First-principles data

Within DFT-r2SCAN, tetragonal ScNi2B2C (space group #139) is found to have an enthalpy of formation of -0.5 eV atom⁻¹.
Within DFT-r2SCAN, tetragonal K2Na3B3 (space group #99) is found to have an enthalpy of formation of 0.0 eV atom⁻¹.
orthorhombic CaMn2F6 (space group #68) was studied in r²SCAN+U, where its enthalpy of formation equals -3.4 eV atom⁻¹.
Within r²SCAN+U, Cu3NiO6 (space group R-3) is found to have an enthalpy of formation of -0.7 eV atom⁻¹.
Within DFT-r2SCAN, Ba2PF (space group Pnma) is found to have an enthalpy of formation of -2.3 eV atom⁻¹.
Within DFT-r2SCAN, Ba3V4Ag3 (space group Pmma) is found to have an enthalpy of formation of -0.1 eV atom⁻¹.
PtTiSF6 (space group C2221) was studied in r²SCAN+U+rVV10, where its enthalpy of formation equals -2.5 eV atom⁻¹.
Within r²SCAN+rVV10, Ag2Cd (space group Cmcm) (no spin) is found to have an enthalpy of formation of -0.1 eV atom⁻¹.
In experiments on ZrO2 (phase not stated), the formation enthalpy is -1097 kJ/mol, or -3.79 eV/atom (298 K). Within r²SCAN+rVV10, monoclinic ZrO2 (space group #11) (without spin polarization) is found to have an enthalpy of formation of -3.8 eV atom⁻¹.
triclinic Sr2TiSiO6 (space group #2) was studied in DFT-r2SCAN, where its enthalpy of formation equals -3.3 eV atom⁻¹.
monoclinic GeTeSe4 (space group #11) was studied in r²SCAN+rVV10, where its enthalpy of formation equals -0.1 eV atom⁻¹.
monoclinic BaMnRuH6 (space group #9) was studied in DFT-r2SCAN, where its enthalpy of formation equals -0.4 eV atom⁻¹.
GaGeF7 (space group Imma) was studied in r²SCAN+rVV10, where its enthalpy of formation equals -2.7 eV atom⁻¹.
Within DFT-r2SCAN, orthorhombic MnGa2Si3 (space group #65) is found to have an enthalpy of formation of 0.0 eV atom⁻¹.
Within DFT-r2SCAN, orthorhombic ZnHfRuO6 (space group #33) is found to have an enthalpy of formation of -1.9 eV atom⁻¹.
Within DFT-r2SCAN, LaSmSiO5 (space group P-1) is found to have an enthalpy of formation of -3.6 eV atom⁻¹.